| formula | space group | system | functional | remark | result |
|---|---|---|---|---|---|
| one Hf atom in Ti(0001) (substitutional site, top surface layer) | - | - | rev-vdW-DF2 | magnetic, but relaxed without spin | Hf height above the topmost atoms of the clean surface 0.33 Å; Hf displacement from the ideal lattice site 0.33 Å; distance between Hf and the closest Ti atom 2.94 Å; Bader charge of the hafnium atom -0.35 e; largest shift in a host atom's position 0.06 Å |
| wurtzite CdSe | - | W in an interstitial position | DD-RSH-CAM | this charge state isn't settled | nearest-neighbour distance d_NN of W (neighbour: Se), charge +3 2.69 Å; nearest-neighbour distance d_NN of W (neighbour: Se), charge +2 2.68 Å |
| the reaction HCl* → Cl* + H* on Si-terminated TiSi(210) (axes b < c < a) | - | - | rev-vdW-DF2 | this method missed its lab check; the saddle is mainly another motion than the bond's breaking | activation energy (E_a) relative to the adsorbed reactant state 0.01 eV; transition-state energy relative to the gas-phase reactant -0.46 eV |
| gas-phase dissociative ionization e⁻ + CrO2HEt → Cr(O)HEt⁺ (rearranged) + O + 2 e⁻ | - | - | ωB97M-V//ωB97X-D3(BJ) | not checked against measurements; unsure, as CCSD(T) disagrees; the double hybrid and the other functionals disagree | thermodynamic threshold energy at 0 K 10.99 eV |
| amorphous Ta2O5 surface with an OH density of 4.7 nm⁻² | - | reaction O-H* + MoO2Cl2 → O-MoO2Cl* + HCl at a full inhibitor layer of acetic acid (bound by AcOH + OH* → C2H3O2* + H2O; 3.9 per nm²), less one molecule per cell,, surface cell area 1.27 nm² | HSE06-D3(BJ)//r2SCAN+rVV10 | not checked against measurements; one patch of a glass that a learned potential made; other bonds change too; the slab has a lower form | final-state energy with products adsorbed, relative to reactants at infinite separation -1.06 eV; reaction energy between isolated reactants and isolated products -0.84 eV |
| vacant O site with NH introduced, near the interface of amorphous SiO2 on amorphous InGaZnO4 | - | z = 1.2 Å into amorphous InGaZnO4, with z = 0 at interface 2 | HISS | one site in one model; includes a wider rearrangement of the stack; a lower structure may be missing; not checked against measurements | passivation reaction energy, atom exchange with N2 and H2 molecules, negative for an exothermic reaction, with the Fermi level at mid-gap of amorphous InGaZnO4 0.51 eV; ΔE_rxn for passivation from NH3 releasing H2 (exothermic negative), at mid-gap E_F of amorphous InGaZnO4 1.73 eV |
| the reaction CH2C(CH)CH2* + O* → CH2C(C)CH2* + OH* on Ru(0001) | - | - | optB88-vdW//rev-vdW-DF2 | not checked against measurements | ΔE_rxn (species adsorbed separately) 0.41 eV |
| PdLi | No. 187 | - | RPBE | not checked against measurements | ballistic conductance per unit area across the (0001) plane 0.256 ×10¹⁵ S/m²; ballistic conductance per unit area across the (10-10) plane 0.691 ×10¹⁵ S/m²; ballistic conductance per unit area across the (11-20) plane 0.736 ×10¹⁵ S/m²; ballistic conductance per unit area across the (10-11) plane 0.623 ×10¹⁵ S/m²; mean ballistic G/A, averaged over all planes 0.606 ×10¹⁵ S/m² |
| symmetric tilt grain boundary (307)[010] of C11b-type MoSi2 | - | - | DFT (r2SCAN) | - | shortest Mo-Mo contact 3.03 Å; minimum Mo-Si distance 2.38 Å; shortest Si-Si contact 2.29 Å |
| gas-phase reaction GeH3(vinyl) → GeH4 + C2H2 | - | - | transition-state theory on CCSD(T)//PBE0-D3(BJ) | not checked against measurements | log10 k_uni (s⁻¹) in the high-pressure limit at 200 °C -29.5; log10 k_uni (s⁻¹) in the high-pressure limit at 300 °C -21.9; log10 k_uni (s⁻¹) in the high-pressure limit at 400 °C -16.5 |
| bimolecular gas-phase abstraction step H + In(CH3)3 → In(CH2)(CH3)2 + H2 | - | - | ωB97M-V//ωB97X-D3(BJ) | this method missed its lab check on activation energies | Δ‡H at 298 K (doublet PES, referenced to separated reactants) 32.5 kJ/mol |
| 5-layer stack of WSe2 in AbA BcB AbA BcB CaC stacking | - | stacking order: bottom → top, anions: uppercase | optB86b-vdW | not checked against measurements | average electrostatic potential at the atoms of layer 2 relative to those of layer 1 (layers numbered from the bottom) -39.3 mV; average electrostatic potential at the atoms of layer 3 relative to those of layer 2 (layers numbered from the bottom) 47.7 mV; average electrostatic potential at the atoms of layer 4 relative to those of layer 3 (layers numbered from the bottom) -49.7 mV; average electrostatic potential at the atoms of layer 5 relative to those of layer 4 (layers numbered from the bottom) -58.6 mV |
| Al | Fm-3m | N-O pair (interstitial N and interstitial O), 108-site supercell, 2.44 Å apart, sharing 2 host neighbours, N beside 4 Al, O beside 4 Al | PBEsol on rescaled r2SCAN geometries | not checked against measurements; takes r2SCAN's k-mesh correction, which is too large for this functional; the interaction reaches far, so further shells and periodic images may matter | E_b (positive if bound) -0.102 eV |
| the gas-phase dissociative ionization e⁻ + BHEt2 → BHEt⁺ + C2H5 + 2 e⁻ | - | - | CCSD(T)//ωB97X-D3(BJ) | not checked against measurements | thermodynamic threshold energy at 0 K 11.14 eV |
| gaseous Pt(CO)2(PF3)⁺ | - | doublet, cation of: dicarbonyl(trifluorophosphine)platinum | ωB97X-D3(BJ) | - | r(Pt-C) (center to ligand) 1.985 Å; d(Pt–P) 2.255 Å; angle C-Pt-C 164 °; angle C-Pt-P 98 ° |
| reactant adduct of the vapor-phase abstraction step ZnCl2 + SiCl3 → ZnCl + SiCl4 | - | S = 1/2 | ωB97M-V//ωB97X-D3(BJ) | not checked against measurements | relative enthalpy ΔH at 298 K (isolated reactants taken as zero) -21.9 kJ/mol |
| ligand-exchange equilibrium [Pt(H2O)4]²⁺ + C2H8N2 ⇌ [Pt(C2H8N2)(H2O)2]²⁺ + 2 H2O in water | - | ligand, in any protonation state: ethylenediamine | DLPNO-CCSD(T)/CBS//B3LYP-D4 plus ωB97M-V/SMD solvation with no outer waters | the same calculation in ωB97M-V/SMD missed its lab check; the method's mean absolute error on like measurements is 9.5 log units | log10 of the stability constant at 25 °C 38.9 |
| fragmentation of adsorbed CHOH into CH and OH adspecies on Si-terminated Mo3Si(110) | - | - | RPBE//rev-vdW-DF2 | not checked against measurements | ΔE_rxn (species adsorbed separately) -1.09 eV |
| In-Ga-O in the amorphous phase (In:Ga at. ratio 3:1) | - | O atom (bonded to 3 In at 2.08 to 2.10 Å), defect-free quenched configuration #4 | r2SCAN with semicore states | such values missed their lab check; a learned potential made the glass | C_Q(¹⁷O) 6.15 MHz |
| amorphous SiO2 with one OH group to six Si | - | - | r2SCAN+rVV10 | the glass is a bond-switching model | mass density 2.20 g/cm3 |
| hexagonal close-packed Pb | - | Fuchs–Sondheimer p = 0, no grain-boundary scattering, averaged over orientations | r2SCAN + a Boltzmann size-effect model | not checked against measurements; the phonons aren't converged; the lattice has imaginary phonons at 295 K in one or more functionals | 295 K resistivity of a square nanowire, 5 nm × 5 nm cross-section 44.3 μΩ·cm; 295 K resistivity of a square nanowire, 10 nm × 10 nm cross-section 35.2 μΩ·cm; 295 K resistivity of a square nanowire, 20 nm × 20 nm cross-section 30.7 μΩ·cm; 295 K resistivity of a square nanowire, 50 nm × 50 nm cross-section 28.2 μΩ·cm |
| monolayer Ga2S3 in the α-In2Se3 structure | - | at -2% biaxial strain, in a form with sixfold metals and the middle anion moved along a lattice vector, on the polar form's lattice | DFT (r2SCAN) | not checked against measurements | energy difference ΔE with respect to the polar phase 112.93 meV per 5-atom cell |
| first intermediate in the aqueous cleavage of the Si-N bond of Si(NHSiH3)2(OH)-NHSiH3 (a cluster model of silicon nitride) by water (helped by NH4⁺) | - | 3 further explicit waters, etchant at 1 mol/L, associative path; at this point: adduct | ωB97M-V/SMD//B3LYP-D4 | - | Wiberg bond index (WBI) for the Si-N bond to the departing group 0.76; charge of the central Si in Knizia's intrinsic atomic orbital scheme 1.75 e; IAO-derived partial atomic charge on the N being displaced -1.17 e |
| hydroxylated anatase TiO2(001), with 4.7 terminal OH per nm², after replacing 0.8 OH per nm² by Cl | - | reaction OH(surface) + HCl(g) → Cl(surface) + H2O(g), 1.28 nm² cell | HSE06//r2SCAN+rVV10 | not checked against measurements; a rebuilt layer, which a real surface needn't reach | mean reaction energy between zero coverage and this coverage -0.08 eV |
| extra O atom at an interstitial site in a stack of monoclinic HfO2(001) between Ti3AlC(001) electrodes | - | 1.9 Å from the outermost atomic plane of the electrode at interface 1, 7.5×10¹³ cm⁻² | DFT (PBEsol) | one site in one model; not checked against measurements | E^f at E_F of the metal electrode, vs. O2 molecules -5.31 eV |
| gaseous Ru(C6H6)(cod) | - | name: (benzene)(1,5-cyclooctadiene)ruthenium | ωB97M-V//ωB97X-D3(BJ) | not checked against measurements | ionisation energy (vertical) 6.72 eV; IP_ad 6.06 eV |
| bare TiN(100) slab | - | reaction butanal → C4H7O* + H* (by C-H scission, on the surface's metal atoms), surface cell area 1.16 nm² | r2SCAN+rVV10 | - | atoms-in-molecules (AIM) charge of the reacting C atom at the transition state 0.00 e; atoms-in-molecules (AIM) charge of the reacting H atom at the transition state -0.34 e |
| InF3(01-12) slab | - | reaction In* + 3 F* + PMe3(g) → In vacancy + InF3(PMe3)(g) at a top In atom (originally bonded to 6 F), 1.17 nm² supercell | RPBE//r2SCAN+rVV10 | not checked against measurements | energy change of the overall reaction per etched atom 2.03 eV |
| MgF2(110) slab | - | reaction Mg* + F* + CH3OH(g) → Mg(OCH3)* + HF(g) at a top Mg atom (originally bonded to 5 F), 1.58 nm² supercell | r2SCAN+rVV10 | not checked against measurements | reaction energy of the ligand's uptake 0.65 eV |
| amorphous SiO2 surface with an OH density of 4.1 nm⁻² | - | reaction O-H* + HfI4 → O-HfI3* + HI at a full inhibitor layer of trimethoxy(propyl)silane (bound by Si(nPr)(OMe)3 + H* → SiC5H13O2* + CH4O; 2.8 per nm²), less one molecule per cell,, 1.45 nm² supercell, gas pressure 10 Pa | transition-state theory on rev-vdW-DF2//r2SCAN+rVV10 | not checked against measurements; one patch of a glass that a learned potential made; the slab has a lower form; with estimated vibrations | Arrhenius activation energy of the reaction from the adsorbed state at 250 °C 0.64 eV; base-10 logarithm of the unimolecular rate constant from the adsorbed state in s⁻¹ at 250 °C 7.0; log10(k_rev/s⁻¹) at 250 °C 8.9; decadic logarithm of the reaction probability per incident molecule at 250 °C -0.4 |
| Nb5N6 | No. 193 | - | rev-vdW-DF2 | - | top of the phonon spectrum, neglecting LO/TO splitting 662 cm-1; E_ZPE 0.073 eV/atom; vibrational contribution to the molar entropy at 298 K, per mole of formula units 180.4 J/(mol K) |
| Cr + Sr system (two neutral atoms in free space) | - | lowest electronic state found, relative to the separated-atom limit | scalar-relativistic ωB97M-V | not checked against measurements | energy relative to the separated atoms at R = 2 Å 3.102 eV; energy relative to the separated atoms at R = 2.2 Å 1.738 eV; energy relative to the separated atoms at R = 2.4 Å 0.754 eV; energy relative to the separated atoms at R = 2.6 Å 0.147 eV; energy relative to the separated atoms at R = 2.8 Å -0.198 eV |